With PBE0-D3(BJ)//ωB97X-D3(BJ), we obtain for the reactant complex of the gas-phase oxidative addition Ru(PF3)4 + CH4 → RuH(CH3)(PF3)4 (singlet) (remark: not checked against measurements) a H(298 K) − ΣH(free reactants, 298 K) of -29.9 kJ mol⁻¹.

Calculations on the complex between the products InBrCl2 and HCl of the gas-phase InCl3 + HBr protolysis (singlet state) with PW6B95-D3(BJ)//ωB97X-D3(BJ) (remark: not checked against measurements) yield a H(298 K) − ΣH(free reactants, 298 K) of -45.8 kJ mol⁻¹.

Calculations on the entrance-channel complex of the gas-phase In(OH)2F + H2O → In(OH)3 + HF protolysis (singlet state) with r2SCAN-D4//ωB97X-D3(BJ) (remark: not checked against measurements) yield a H(298 K) − ΣH(free reactants, 298 K) of -77.3 kJ mol⁻¹.

With PBE0-D3(BJ)//ωB97X-D3(BJ), we obtain for the reactant complex of the gas-phase protolysis SiF(OCH3)3 + HF → SiF2(OCH3)2 + CH3OH (singlet) (remark: not checked against measurements) a H(298 K) − ΣH(free reactants, 298 K) of -35.1 kJ mol⁻¹.